First-principles data

Calculations on a substitutional oxygen impurity at the sulfur site (O_S) in scandium(III) sulfide in No. 70 (Wyckoff site 16e at 0.37, 0.12, 0.12, growth conditions giving the lowest defect formation energy) with r²SCAN with HSE06 band edges yield an E_form (EF at midgap) of 0.89 eV.
Calculations on NbS3 in P21/c with HSE06 yield a calculated monolayer band gap of 1.27 eV.
Calculations on Mg on Al's site in AlV3O9 in C2/c (in the growth that favours it most) with r²SCAN with HSE06 band edges yield a defect formation energy ΔHD,q (q = +1, EF = EV) of 1.51 eV, a defect formation energy ΔHD,q (q = 0, EF = EV) of 2.15 eV and a defect formation energy ΔHD,q (q = -1, EF = EV) of 3.00 eV.
Calculations on a (1 1 0) slab of K2GeAs2 in No. 72 (top layer K, then As) with r²SCAN+rVV10 yield a surface formation energy of 0.3 J/m^2.